Simulation summary

According to HSE06 on r2SCAN geometries, In2O3 in the Ia-3 structure with 3.12% substitution of In by Nb (9.5×10²⁰ cm⁻³) (charge-neutral periodic doping, site bonded to 6 oxygen atoms, cell fixed to the undoped r2SCAN lattice, dopant site symmetry 2, no spin-orbit interaction) (remark: not checked against measurements; another form is close in energy, and other methods may prefer it) has a height of the Fermi level above the conduction band bottom for rigid-band doping of the pure crystal to the same free-electron density of 1.708 eV and a density of states at EF with the host bands unperturbed and EF shifted to give the same electron concentration of 2.3e+21 per eV per cm³.
According to PBEsol on HSE06 geometries, a Sr–H defect pair (Sr_La–H_i) in hexagonal La2O3 (P-3m1, trigonal) (charge -1, spin 1/2, about Cs symmetry, nucleus: O with 3 La at 2.32 to 2.41 Å, 1 Sr at 2.44 Å and 1 H at 2.47 Å, 2.47 Å from the atom with the most spin, mean of 2 alike) (remark: this charge is never the stable one) has an isotropic ¹⁷O hyperfine constant A_iso of -8.83 MHz, a ¹⁷O dipolar hyperfine coupling T (A∥ = a_iso + 2T) of -11.2 MHz, a ¹⁷O CQ of 0.59 MHz and a net spin within the atom's Voronoi cell of 0.069 electrons.
At the DD-r2SCAN level, interstitial B in α-quartz SiO2 (P3221) (net spin 1 μB at charge 0 and 0 μB at charge -1, in a metastable form at charge -1) (remark: one charge is never the lowest (negative U); a lower electronic state was found; such values missed their lab check) shows a ΔE_rel at q = 0, initial geometry q = -1 of 2.78 eV and a ΔE_rel at q = -1, initial geometry q = 0 of 2.21 eV.
At the rev-vdW-DF2//r2SCAN+rVV10 level, the ligand transfer O* + SiF4 → O-SiF3* + F*, which hands F to a top Y atom (originally bonded to 5 O) on bare bixbyite Y2O3(111) (1.94 nm² cell) (remark: not checked against measurements; the barrier may be largely the molecule's release from another site; the ligand ends on another atom) shows an activation energy Ea, referenced to the adsorbed state of 0.28 eV, a transition state energy with respect to the separated reactants of -1.84 eV and a reverse barrier of 0.76 eV.
According to harmonic transition-state theory on optB88-vdW//rev-vdW-DF2, the reaction Al(CH3)2Cl* → Al(CH3)2* + Cl* on Al-terminated γ-TiAl(110) precovered with 8.8 CH3 per nm² (1.37 nm² cell) (remark: the same calculation in rev-vdW-DF2 missed its lab check on clean surfaces' barriers; the layer has a lower arrangement that the search missed; the barrier may be too high, as the path starts above the reactants' lowest state; the saddle has no imaginary mode on a rigid slab; the surface itself rearranges; counts from the reactant's rearranged layer; the top may be too high, as its layer is in a higher form than the reactant's; the search may have missed a lower arrangement of the layer; may include a further rebuilding of the surface; the layer is metastable; may be too fast, as any rise to the separated fragments isn't counted) has a log10 of the probability of reaction per impinging gas molecule at 300 °C, provided the layer does not block it of -16.4.
At the DFT (LDA) level, Zn-Ti co-doped h-BN-like GaN (8.33% Zn, 8.33% Ti of cation sites), constrained to be planar (epitaxially strained to the (0001) plane of the wurtzite phase at -2% biaxial strain, single Ga40Zn4Ti4N48 SQS) (remark: not checked against measurements) shows a ΔE relative to the wurtzite film of 577.3 meV per formula unit.
At the optB86b-vdW on r2SCAN geometries level, Mo-site Hf in MoN (Pnma, orthorhombic) (remark: not checked against measurements; the perfect host can distort, which makes this less sure) shows a solution energy of Hf relative to bulk Hf and bulk Mo of -2.03 eV.
According to RPBE//rev-vdW-DF2, the reaction Hf(MeCp)2(NH2)* → Hf(MeCp)2* + NH2* on Hf/N-terminated HfN(100) has an activation energy (Ea) relative to the adsorbed reactant state of 0.84 eV.
According to transition-state theory on HSE06-D3(BJ)//r2SCAN+rVV10, the etch step (*Si)GeBr3 + HBr(g) → *SiH + GeBr4(g) (HBr breaking the last Ge-Si back bond) on Si(111) surface with each topmost Si atom bonded to one H atom (cell area 1.15 nm²) (remark: r2SCAN+rVV10 missed its lab check on barriers) has a log₁₀ of the barrier-crossing rate (s⁻¹ per free site) from the gas phase at 25 °C and 1 Torr of -30.5, a log₁₀ of the barrier-crossing rate (s⁻¹ per free site) from the gas phase at 250 °C and 1 Torr of -16.2, a log₁₀ of the barrier-crossing rate (s⁻¹ per free site) from the gas phase at 600 °C and 1 Torr of -8.4, a base-10 logarithm of the first-order rate constant in s⁻¹ for reaction of the adsorbed reactant at 25 °C of -25.9, a base-10 logarithm of the first-order rate constant in s⁻¹ for reaction of the adsorbed reactant at 250 °C of -9.6 and a base-10 logarithm of the first-order rate constant in s⁻¹ for reaction of the adsorbed reactant at 600 °C of -0.9.
At the r2SCAN+rVV10 level, the band of the symmetric Si-C stretch of CH3 bonded to Si (one mode per cell) at the reacting site after the step N-H* + SiMe3(NMe2) → N-SiMe3* + HNMe2 on NH2/H-terminated GaN(10-10) (one NH2 on each surface Ga, one H on each surface N) (1.0 nm² surface cell) (remark: the product may have lower forms) shows a mean bond distance of the stretching bonds of 1.877 Å and a Cartesian harmonic force constant k coupling the two atoms along their bond of 14.1 eV/Å².
At the hybrid DFT (HSE06) level, Al on Si's site next to C on Si's site in beta-Si3N4 (P63/m) (in its lowest form at each charge) (remark: the supercell may bias an open shell's anisotropy; its two charges lie on unlike sites or axes; not checked against measurements) shows a defect level E(0/-1) − Ev, hydrostatic strain with ΔV/V₀ = -1.5% of 1.170 eV, a defect level E(0/-1) − Ev, hydrostatic strain with ΔV/V₀ = +1.5% of 1.475 eV, an ε(0/-1) − E_VBM at -2% biaxial (001) strain of 0.702 eV, an ε(0/-1) − E_VBM at +2% biaxial (001) strain of 1.991 eV, a defect level E(0/-1) − Ev in the most stable orientation, uniaxially stressed along [100] to -1% strain of 1.311 eV and a defect level E(0/-1) − Ev in the most stable orientation, uniaxially stressed along [100] to +1% strain of 1.480 eV.
According to r2SCAN+rVV10, the reaction O-H* + (O)2ZrCl2* → (O)3ZrCl* + HCl (later ligand exchange; following O-H* + ZrCl4 → O-ZrCl3* + HCl and then O-H* + O-ZrCl3* → (O)2ZrCl2* + HCl; the grafted Zr is bonded to two O and one OH of the surface) on hydroxyl-covered α-Al2O3(0001) surface bearing 15.3 bridging OH groups nm⁻² (1.37 nm² supercell) (remark: other bonds change too; the saddle covers only part of the step) has a Bader charge of the reacting O atom at the transition state of -1.47 e, a Bader charge of the reacting H atom at the transition state of 0.41 e, a Bader charge of the reacting Zr atom at the transition state of 2.58 e and a Bader charge of the reacting Cl atom at the transition state of -0.42 e.
At the DFT (r2SCAN) level, SiC (P63mc) (6H polytype, in shear on (0001) along [1-100], other stresses relaxed) shows a strain normal to the shear plane at 1.4% shear strain of 0.0 %, a strain normal to the shear plane at 3.5% shear strain of 0.0 %, a strain normal to the shear plane at 7% shear strain of 0.1 %, a strain normal to the shear plane at 10.5% shear strain of 0.2 %, a strain normal to the shear plane at 14% shear strain of 0.4 % and a strain normal to the shear plane at 17.5% shear strain of 0.5 %.
At the DFT-PBEsol level, Pca2₁ HfO2 with Y on 3.12% and V on 3.12% of the cation sites (no applied stress, one quasirandom Hf30YVO64 supercell, single-domain homogeneous reversal, Pbcm-mediated, O crossing from one side of the cation planes to the other) (remark: the same calculation in r2SCAN+rVV10 missed its lab check; real films switch at far lower fields) shows an intrinsic coercive field from the maximum slope of the switching path, forward of 17.6 MV/cm and a homogeneous-switching coercive field from the path's steepest slope, backward of 16.4 MV/cm.
According to a mean-field microkinetic model on r2SCAN+rVV10//rev-vdW-DF2 (worse than guessing on published processes), thermal atomic layer deposition of ruthenium on Ru(10-11) with (ethylbenzene)(1,3-butadiene)ruthenium (EBBDRu) as the precursor and NH3 as the co-reactant (doses: 10 Pa for 2 s then 100 Pa for 10 s, with 5 s purges, PhEt: ethylbenzene) (remark: this model missed its lab check; the precursor already loosens a ligand as it lands; the model has no sink for the precursor's carbon, so any that stays limits growth; no growth of Ru; that may be false, as this functional puts deposition too far uphill) has a net Ru atom uptake per ALD cycle at 400 °C of 0.051 atoms/nm².
At the DFT (r2SCAN) level, an O atom (bonded to 1 Ga and 3 Zn; 3.31 Å from the defect) at an O vacancy holding one H (charge -1; as H on metal; the missing O was bonded to 1 Ga and 3 Zn; nearest metals Zn at 1.3 Å, Ga at 1.7 Å, Zn at 2.0 Å, Zn at 2.1 Å and Zn at 3.2 Å) in a-GaZnO (Ga:Zn = 1:2) (remark: such values missed their lab check; a learned potential made the glass; it may ionize in a larger cell; metals trap two of the electrons, and in HSE06 such forms are almost never as stable as charge +1) shows a ¹⁷O C_Q of 3.53 MHz and a quadrupolar asymmetry of 0.42.